First-principles data

monoclinic TaNbO₅ (No. 5), neutral point defect v_Nb, supercell of 28 atoms | PBEsol | net spin magnetic moment per cell: 1 μB | highest spin moment of any atom: 0.287 μB
trigonal ordered AlP₀.₇₅As₀.₂₅ (112̄0) (No. 156), 7.8 Å thick film | r2SCAN | electron affinity (EA): 3.8 eV
orthorhombic Ir₂Co₃Rh (No. 25) | PBEsol+DMFT | long-time d-shell moment in the paramagnet (maximum over sites): 0.718 μB | maximum short-time (τ = 0) d-shell moment: 1.641 μB | mass enhancement factor: 1.710
orthorhombic Sr₂TaNO₃ (No. 63), point defect P_N, with 16.7% phosphorus | r2SCAN+D3(BJ) | calculated largest Eg near the Fermi energy: 0.920 eV | calculated electronic gap between occupied and empty levels: 0.920 eV
orthorhombic SrScCuSSe₂ (110) (No. 63), 11.2 Å thick film | r2SCAN | calculated minimum direct energy gap: 1.455 eV
V2ZnHg3Ga2 (Fmmm) | HSE06 | incompressibility: 116 GPa
Ta4Nb4CN3 (P3m1), W substituting for Ta (site 2 of 4), 1 in 16 | optPBE-vdW | DOS near EF (about ±0.4 eV): 0.429 states/eV per atom
tetragonal NpCuPO (No. 129), neutral point defect v_Np, relative to the pure elements, supercell of 32 atoms | PBEsol | energy of formation: 4.2 eV
orthorhombic CoPdPt₃Ni₄ (No. 42) | PET-OMat-S (machine-learned potential) | incompressibility: 193 GPa
orthorhombic In₄GaAs₂Sb₃ (No. 44) | PET-OMAD-S (machine-learned potential) | E_form: -0.1 eV/atom
orthorhombic strontium iodide (SrI₂) (No. 61), (010) face, 7.6 Å thick film | HISS | calculated electronic band gap: 5.0 eV
orthorhombic MoPt₂ (001) (No. 71), 12.4 Å thick film | r2SCAN | work function Φ: 5.5 eV
KTl (P63/mmc) | LDA (remark: doubtful: it includes the strain energy of another functional's geometry) | E_form: -0.1 eV/atom [lab value: KTl (Cmce): formation enthalpy = -13.5 kcal/mol (298 K)]
Ge3BiGaTe6 (Cm), neutral Cu interstitial, 33-atom cell, from the pure elements | HSE06 (remark: doubtful: it includes the strain energy of another functional's geometry) | energy of formation: 0.3 eV
ZrTiSe2Te2 (Pm), sheet, 1 layer | r2SCAN+D3(BJ) | cleaving energy: 0.4 J/m2
cubic RuPtZnAl (No. 216) | r2SCAN | DOS near EF (about ±0.4 eV): 0.304 states/eV per atom
cubic Rh₇Pt (No. 225), point defect Co_Pt, substituted fraction x = 1/4 | HSEsol (remark: doubtful) | net spin magnetic moment per cell: 1.293 μB
cubic Yb₄Os₇Ge₆ (No. 229), point defect La_Yb, substituted fraction x = 1/8 | r2SCAN+SOC | DOS near EF (about ±0.4 eV): 1.925 states/eV per atom
Nb3Al2C (P4132), (001) surface, 3.5 Å film | r2SCAN | calculated electronic band gap: 0.0 eV
rhombohedral IrRh₂CoAl₄ (112̄0) (No. 166), 4.2 Å thick film | r2SCAN | work function Φ: 4.9 eV
tetragonal FeAl₃Si₂ (No. 108) | MS1 | DOS near EF (about ±0.4 eV): 0.233 states/eV per atom
rhombohedral tristrontium dibismuthide (Sr₃Bi₂) (No. 167), point defect Sb_Bi, substituted fraction x = 1/12 | PBEsol | calculated largest Eg near the Fermi energy: 0.590 eV | calculated electronic gap between occupied and empty levels: 0.590 eV
tetragonal Ba₂TaS₂Se₂ (001) (No. 139), 16.1 Å thick film | r2SCAN+SOC | work function Φ: 3.2 eV
NbO (Pm-3m) | revTPSS | DOS near EF (about ±0.4 eV): 0.397 states/eV per atom